DFT results

compound; case; method; remark; stable defect charge from VBM to CBM of amorphous In3GaZn2O8 [e]
an O vacancy with added F near the interface of amorphous Al2O3 on amorphous In3GaZn2O8; 0.4 Å into the amorphous Al2O3 from interface 2; DFT-r2SCAN; "one site in one model; shallow levels aren't counted; includes a wider rearrangement of the stack"; 1
substitutional Si on an In site near the amorphous HfO2/amorphous In3GaZn2O8 interface; a-In3GaZn2O8 side of interface 1, d = 3.3 Å; DFT-r2SCAN; "one site in one model; shallow levels aren't counted"; 1